Calculated properties

- As₄Ba₂Cu₃Mg [P-4m2, tetragonal], neutral vacant Cu site (5-fold site), 30-atom cell: PBEsol electronic density of states near the Fermi level (within about 0.4 eV) 0.278 states/eV per atom
- Ti2MnPt2PdAl2 [P-4m2], neutral Pt vacancy (next to 4 Al, 4 Pd and 4 Ti), 32-atom cell: r2SCAN electronic density of states near the Fermi level (within about 0.4 eV) 0.426 states/eV per atom
- Pd₄Si₃Sr₂Zn [P-4m2, tetragonal]: PBEsol electronic density of states near the Fermi level (within about 0.4 eV) 0.516 states/eV per atom
- Co3Ni3Si4 [Pmm2], neutral Si vacancy (site 2 of 4), 30-atom cell: HSE06 electronic density of states near the Fermi level (within about 0.4 eV) 0.255 states/eV per atom, spin polarization near EF -2.87 %, total spin moment ms of the cell 15.33 μ_B, highest spin magnetic moment among all atomic sites 1.865 μ_B